At the r2SCAN level, the (001) surface of NaSmO2 (I41/amd) (remark: 4f levels left out) shows a valence band maximum below the vacuum level of 4.0 eV.

At the r2SCAN level, Mn3Fe9Co (P1) shows a ΔE_f of 0.1 eV atom⁻¹.

According to r2SCAN, Ti3Ta2C4 (P-3m1) has a ΔE_f of -0.9 eV atom⁻¹.

At the r2SCAN level, a (10-13)-oriented hexagonal BaPtZn surface (No. 194) shows a work function Φ of 2.5 eV.

At the r2SCAN level, orthorhombic SrRh3Si2 (No. 74) shows a theoretical VBM–CBM gap of 0.0 eV.

According to r2SCAN, a (1 1 0)-oriented orthorhombic BaPb7Zr4Ti4O24 surface (No. 42) has a surface energy of 1.2 J/m2.

According to r2SCAN, cubic Ti8BC7 (No. 225) has a crystal density of 4.82 g/cm^3, an E_coh per atom of 6.96 eV atom⁻¹ and an electronic density of states at the Fermi level N(E_F) of 0.176 per eV per atom.

At the r2SCAN+D4 level, rhombohedral Sc2TeI2 (No. 166) shows a compression modulus of 24 GPa.

At the r2SCAN level, tetragonal LaAu4 (No. 139) shows a net magnetization of 0.0 Bohr magnetons per atom.

According to r2SCAN, orthorhombic Ta4Mo3Fe (No. 47) has a shear modulus of elasticity of 96 GPa and a Young's modulus of 253 GPa.

According to r2SCAN, a B interstitial defect (B(i)) in rhombohedral ZrNbC2 (No. 166) has a binding energy of a single interstitial B atom of -2.10 eV, a V(host + one B atom) − V(host) of 7.7 Å3 and a net cell magnetic moment change ΔM for one added B atom of 0.00 μ_B.

According to r2SCAN+rVV10, monoclinic Sr2ScRuO6 (No. 12) has a DOS effective mass of electrons m_de of 1.70 m_e, a hole density-of-states effective mass of 4.20 m_e, a minimum interband spacing to the next-higher band over near-edge electron states of 0.59 eV, a smallest principal value of the conduction-band effective mass tensor of 0.52 m_e, an electron effective mass in the heaviest direction of 1.03 m_e and an energy separation between the CBM and the opposite-spin conduction band edge of 0.00 eV.

According to r2SCAN+U, a neutral O monovacancy (V(O)) in monoclinic Ni5O6 (No. 12) (O-rich) has an E_f of 2.6 eV.

At the band alignment in G0W0 (on r2SCAN's bands) level, a (3 1 0)-oriented surface of monoclinic Bi2(SeO3)2(SeO4) (No. 15) (remark: about 0.6 eV more on a face of like energy) shows an IP (G0W0, most stable surface) of 7.90 eV and a G0W0 electron affinity of the most stable surface of 2.18 eV.

At the HSE06, as a correction to r2SCAN+rVV10 level, a (0 1 0)-oriented orthorhombic AgIn3Sb2Te2 surface (No. 42) (against: water) shows an E_vac − E_VBM (HSE06) of 4.94 eV and a HSE06 electron affinity of 4.32 eV.

At the r2SCAN level, the (013) surface of La3Ni4Si4 (Immm) (no spin) shows a work function Φ of 2.9 eV.

At the HSE06 level, orthorhombic cadmium(II) sulfate (No. 63) shows a ΔE_f of -1.5 eV atom⁻¹. Experimentally, CdSO4 (orthorhombic, Pmn21) has a formation enthalpy of -933 kJ/mol, or -1.61 eV/atom (298 K).

According to r2SCAN, monoclinic AgZnGaS3 (No. 8) has a net magnetization of 0.0 Bohr magnetons per atom.

According to r2SCAN, Y3GaS6 (Cmc21) has a net magnetization of 0.0 Bohr magnetons per atom.

At the HSE06 level, Sr5V3O13 (P63/m) shows a theoretical VBM–CBM gap of 3.5 eV.

According to RPBE, a (1 1 0)-oriented CsCl-type nickel monoaluminide surface (remark: on (110), O next to Al, H to Ni) has a RPBE activation energy for H2O dissociation from the gas phase of 0.43 eV, a RPBE energy barrier for H2O dissociation from the molecularly adsorbed state of 0.58 eV, a RPBE transition-state energy for H2O dissociation of 0.43 eV and a dissociative chemisorption energy of H2O with fragments on neighbouring sites at the RPBE level of -0.44 eV.

According to r2SCAN, rock-salt titanium(II) sulfide has a site magnetic moment (max.) of 1.11 μ_B, a saturation magnetization of 0.00 T, a Fermi-level spin polarization magnitude of 0.00 % and an energy gain of the FM state over the most stable alternative spin configuration of -63.4 meV per magnetic atom.

At the r2SCAN level, cubic LiPd6Pt (No. 225) (remark: the magnetic order is undecided) shows a net magnetization of 0.2 Bohr magnetons per atom.

At the the study of adsorption in BEEF-vdW (on RPBE's structures) level, a (1 0 0)-oriented orthorhombic Ni5RhIn3PbSn2 surface (No. 25) shows a standard deviation of the hydrogen adsorption energy over the BEEF-vdW ensemble of 0.10 eV, a standard deviation of the sulfur adsorption energy over the BEEF-vdW ensemble of 0.19 eV and a spread of the difference between the H* and S* binding energies across the BEEF-vdW ensemble of 0.11 eV.